Calculated properties

| Formula | System | Functional | Remark | Result |
|---|---|---|---|---|
| Mg at the Σ3 (111)[1$\bar{1}$0] symmetric tilt grain boundary of bcc W | Γ = 1/0.70 atoms/nm² | DFT-PBEsol | only its sign in r2SCAN was checked against measurements | Rice-Wang change in the work of separation per solute atom (negative if embrittling) (solute at its most stable site on either fracture surface) -1.66 eV |
| Ca at the Σ3 (112)[1-10] symmetric tilt grain boundary in bcc Mo | one solute atom per 0.73 nm² | DFT-PBEsol | only its sign in r2SCAN was checked against measurements | Rice-Wang change in the work of separation per solute atom (negative if embrittling) (solute at its most stable site on either fracture surface) -3.90 eV |
| Ge at the [1$\bar{2}$10](10$\bar{1}$2) STGB in hcp Ru (tilt axis [1$\bar{2}$10], boundary plane (10$\bar{1}$2)) | Γ = 1/0.69 atoms/nm² | DFT-r2SCAN | only its sign was checked against measurements | Rice-Wang change in the work of separation per solute atom (negative if embrittling) (solute at its most stable site on either fracture surface) -1.49 eV; change in the work of separation per area (solute at its most stable site on either fracture surface) -0.35 J/m² |
| Ti substituting for Ni at the (111) twin boundary in MnP-type NiSi | one solute atom per 1.14 nm² | DFT-PBEsol | not checked against measurements; may depend strongly on the coverage; the cut leaves faces that lie above the crystal's plain ones | Rice-Wang change in the work of separation per solute atom (negative if embrittling) (solute at its most stable site on either fracture surface) -0.25 eV |